DFT results

Within r²SCAN+rVV10, CoTi₄Te₈ (space group #12) is found to have a sizes of spin moments (with spin-orbit coupling, Co) of 1.74 μB and a net spin moment (with spin-orbit coupling) of 1.88 μB per formula unit.

K₄AgNp₃O₁₂ (space group #229) was studied in r²SCAN+U, where its sizes of spin moments (with spin-orbit coupling, Ag) equals 0.24 μB and its sizes of spin moments (with spin-orbit coupling, Np) equals 0.98 μB.